First-principles data

| Formula | Space group | System | Theory | Remark | Result |
|---|---|---|---|---|---|
| AuGaSe2 | P3m1 | under 3 GPa pressure | r²SCAN | doubtful | mean Fermi velocity 3.193 10⁵ m/s |
| Ga2CO | P-6m2 | - | MACE-MPA-0 (machine-learned potential) | - | volume 12.3 Å³ per atom |